- reduced-density amorphous InGaZnO4 (ρ = 5.24 g cm⁻³), Zn atom (bonded to 4 O at 1.90 to 2.14 Å), defect-free, melt-quenched sample 6: HSE06 on r²SCAN geometries (remark: such values missed their lab check; a learned potential made the glass) ⁶⁷Zn NQCC (C_Q) 31.3 MHz
- amorphous ternary oxide containing gallium and zinc in a mole ratio of 1 to 2, Zn atom (bonded to 4 O at 1.92 to 2.04 Å), defect-free, melt-quenched sample 2: r²SCAN with semicore states (remark: such values missed their lab check; a learned potential made the glass) ⁶⁷Zn NQCC (C_Q) 19.7 MHz
- amorphous 1:1:4 indium-gallium-zinc oxide, Zn atom (bonded to 5 O at 1.96 to 2.12 Å), defect-free, melt-quenched sample 1: LAK on r²SCAN geometries (remark: such values missed their lab check; a learned potential made the glass) ⁶⁷Zn NQCC (C_Q) -20.9 MHz
- amorphous ternary oxide containing indium and zinc in a mole ratio of 1 to 3, Zn atom (bonded to 4 O; 2.59 Å from the defect) at interstitial H (charge -1; as H on metal; nearest metals Zn at 1.7 Å, In at 1.9 Å, Zn at 2.6 Å, Zn at 2.8 Å and Zn at 3.2 Å): HSE06 on r²SCAN geometries (remark: such values missed their lab check; a learned potential made the glass; usually not the lowest form at this charge) ⁶⁷Zn NQCC (C_Q) 18.8 MHz
- amorphous In-Ga-Zn oxide (In:Ga:Zn = 2:1:3), Zn atom (bonded to 4 O; to 5 O without the defect; 2.18 Å from the defect) at an O vacancy holding two H (charge +2; as one H on metal and a hydroxyl; the missing O was bonded to 1 In and 3 Zn; nearest metals Zn at 1.7 Å, Zn at 2.2 Å, Zn at 2.2 Å, In at 2.5 Å and Zn at 3.0 Å): LAK on r²SCAN geometries (remark: such values missed their lab check; a learned potential made the glass) ⁶⁷Zn NQCC (C_Q) -18.5 MHz
- amorphous 3:1:1 indium-gallium-zinc oxide, Zn atom (bonded to 3 O; to 4 O without the defect; 2.37 Å from the defect) at an O vacancy holding two H (charge 0; as two H on metals; the missing O was bonded to 2 In and 2 Zn; nearest metals Zn at 1.9 Å, In at 2.2 Å, Zn at 2.5 Å, In at 2.5 Å and Zn at 3.0 Å): r²SCAN (remark: such values missed their lab check; a learned potential made the glass) ⁶⁷Zn NQCC (C_Q) 51.1 MHz, EFG asymmetry parameter η 0.28